Calculated properties

2H-MoS2 [P6_3/mmc], hydrogen-chlorine pair (H_i–Cl_S), 2H polytype, at the measured lattice, charge 0, atom: Mo with 1 H at 1.62 Å and 5 S at 2.38 to 2.39 Å, 1.6 Å from the defect | r2SCAN ΔSCF (remark: such values missed their lab check, which had only other elements) | ΔBE(Mo 3d) vs. defect-free bulk: -0.63 eV | Mo 3d initial-state CLS vs. defect-free bulk: -0.70 eV | core-hole screening component of the molybdenum 3d XPS chemical shift vs. the defect-free crystal: 0.07 eV
the fourth transition state in the aqueous cleavage of the Si-N bond of Si(NH2)2F-NH2 (a cluster model of silicon nitride) by HF with H3O⁺, 3 further explicit waters, etchant at 1 mol/L, its parts already together, associative path; at this point: Si-N breaks | B3LYP-D4/C-PCM | r(Si–N_leaving): 2.966 Å | imaginary frequency magnitude: 120 cm⁻¹
hydroxylated α-Al2O3(0001) termination with 15.3 μ-OH/nm², Al atom (bonded to F and 2 C, and to O of the surface) of intact adsorbed AlMe2F, coverage 0.73 per nm² | r2SCAN ΔSCF on r2SCAN+rVV10 geometries (remark: its lab check passed, but had no case like this; its calibration, in a metal, may not carry over) | binding energy Eb of the aluminum 2p3/2 level with respect to the vacuum level of the surface without adsorbates (calibrated to one measured line): 77.70 eV
the reaction Ru(C6H6)(chd)(g) + 31/2 O2(g) → Ru(s) + 12 CO2(g) + 7 H2O(g), chd: 1,3-cyclohexadiene | r2SCAN+rVV10//rev-vdW-DF2 (remark: this method missed its lab check, putting depositions too far uphill) | reaction energy (electronic): -64.53 eV | thermodynamic driving force as ΔG of reaction at 200 °C, each gas at 1 bar: -65.61 eV | thermodynamic driving force as ΔG of reaction at 300 °C, each gas at 1 bar: -65.93 eV | thermodynamic driving force as ΔG of reaction at 400 °C, each gas at 1 bar: -66.25 eV